DFT results

## RaYAgS3 (C2/m, No. 12)
r2SCAN+rVV10 results
conduction-band effective mass: 0.48 m_e

## Zn8TeSe7 (F-43m, No. 216)
r²SCAN results
conduction-band effective mass: 0.13 m_e

## Ag3O2(CO3)2 (P21/c, No. 14)
r²SCAN results
conduction-band effective mass: 5.30 m_e

## Tl3MgNi2F9 (P-3m1)
r2SCAN+U results
conduction-band effective mass: 1.80 m_e